Calculated properties

tetraboron carbide (Cm) | r2SCAN | formation energy -0.1 eV per atom [experiment: B4C (R-3m): formation enthalpy -71.1 kJ/mol, or -0.147 eV/atom (298.15 K)]
Lu14ZrTe18 (P1) | r2SCAN+rVV10 | formation energy -1.4 eV per atom
barium aluminum silicate (C2/c) | PBEsol | shear modulus 35 GPa | Young's modulus 92 GPa [experiment: Young's modulus 100 GPa (celsian, ceramic, 298 K, flexural modulus, flexure)]
LaRh₂Al₃ intermetallic (P6/mmm) | r2SCAN | bulk modulus 125 GPa
double perovskite LiLa₂RuO₆ | r2SCAN | overpotential of oxygen evolution 0.70 V | free energy of the step from OH to O 1.36 eV | free energy of adsorbed OH 0.14 eV
α-gallium oxide hydroxide (Pnma) | HSEsol | net magnetic moment 0.0 μB per atom
tripotassium orthovanadate (Pnma) | r2SCAN | bulk modulus 31 GPa
lanthanum nickel arsenide LaNi₂As₂ (Pnma), (201) surface, ISPIN = 1 | r2SCAN (remark: perhaps lowered by a distortion) | surface energy 1.1 J/m²
barium zinc sulfide BaZnS₂ (C2/c) | r2SCAN+rVV10 | density 4.50 g/cm³ | energy above competing phases 96 meV/atom | cohesive energy 4.15 eV/atom
Zn2Al3Sb3Te2 (C2) | r2SCAN+rVV10 | net magnetic moment 0.0 μB per atom
CuHgZnAlTe₄ (I-4) | DD-r2SCANH with spin-orbit coupling | excess of the least direct gap over the band gap by DD-r2SCANH 0.00 eV
silver copper tantalum sulfide AgCu₂TaS₄ (P-42m) | r2SCAN | density 4.93 g/cm³ | energy above competing phases -10 meV/atom | cohesive energy 4.49 eV/atom